Calculated properties

Task: estimate the r2SCAN+rVV10 result for RbSbP2S6 (P2_1).
Answer: formation energy per atom -0.59 eV atom⁻¹

Q: What does r2SCAN+rVV10 give for cesium dysprosium protactinium sulfide (Cs3Dy3PaS8) (R-3m)?
A: The electron DOS mass m_de is 0.58 m_e, the conduction-band effective DOS at 300 K is 1.1e+19 cm^-3, the E(next same-spin CB) − E(lowest CB) is 0.28 eV, the valence band DOS mass is 15 m_e, the 300 K effective density of valence-band states N_V is 1.5e+21 cm^-3 and the splitting between the top valence band and the next same-spin band is 2.18 eV.

Task: estimate the r²SCAN result for Mg12In3Ga (P4/mmm).
Answer: In-5s N(E_F) per eV per In atom 0.060, In-5p N(E_F) per eV per In atom 0.63, Ga-4s N(E_F) per eV per Ga atom 0.052 and Ga-4p N(E_F) per eV per Ga atom 0.65

Task: estimate the r²SCAN result for CsLiSO4 (P21/c).
Answer: 5p orbital population per Cs atom (occupied states) 6.0, VBM-referenced center of mass of the occupied Cs 5p partial DOS -5.97 eV, 3p orbital population per S atom (occupied states) 1.2, VBM-referenced center of mass of the occupied S 3p partial DOS -5.84 eV, 2p orbital population per O atom (occupied states) 5.0 and VBM-referenced center of mass of the occupied O 2p partial DOS -2.48 eV